formula	symmetry	case	theory	shear modulus [GPa]	Young's modulus [GPa]	experiment
Be2SiO4	I-42d	-	r²SCAN	127.8	317	Be2SiO4 (phenacite, R-3): shear modulus = 98.9 GPa (single crystal, 298 K, isotropic average)
CsAgNpS3	Cmcm	-	r²SCAN	21	52	-
SnNb3S6	No. 182	-	PBE	41	100	-
W2FeB2	No. 127	-	r²SCAN	198	492	-
La2ZrS5	No. 55	-	r²SCAN	37	96	-
Ni2Te	P4/nmm	-	r2SCAN+rVV10	41	112	-
Ba2LaTaO6	No. 36	-	r²SCAN	28	73	-
TiMoS2	No. 164	-	PBE	106	263	-
RbFe2Cl2F5	No. 127	-	r2SCAN+rVV10	33	75	-
alpha-lithamide	-	-	r²SCAN	16.4	41	-
CeRuRh2B	No. 123	-	r²SCAN	66.5	180	-
LuIr2	R-3m	-	PBE	84	222	-
FeB-type YPt	No. 62	-	r²SCAN	35	95	-
WNi2Ir	I-4m2	-	PBE	115	304	-
CrAlSi	P4/nmm	-	r²SCAN	137	322	-
Pd2Au2Sn5Bi3	No. 1	spin-restricted	r²SCAN	12	33	-
LaIrIn2	No. 63	-	r²SCAN	27	74	-
LiAlSi	No. 216	-	PBE	55	128	-
Ti2MoAl	No. 139	-	r²SCAN	67	175	-
Sc3Zr3C2S4	No. 160	-	r²SCAN	97	235	-
VWRe2B4	Pmm2	-	r²SCAN	183	467	-
TiPdGe	No. 189	-	r²SCAN	65.8	174	-
MgTiB2H2	No. 160	-	PBE	107	258	-
CaHfNi4Si4	P4/mmm	-	r²SCAN	69.2	179	-
HfTaTc2	No. 225	-	r²SCAN	103	269	-
RuIr2S4	No. 12	-	r²SCAN	45.6	124	-
TiNiBe	No. 62	spin-restricted	r²SCAN	69	182	-
RhTe	P63/mmc	-	r²SCAN	38	104	-
Mg2Ge3O6(OH)4	No. 1	-	r²SCAN	102	249	-
Sn16ICl8F55	No. 6	-	r2SCAN+rVV10	23	56	-
TiCrNi3Si	R3m	-	r²SCAN	122	302	-
NaBS2O8	No. 13	-	r2SCAN+rVV10	18	47	-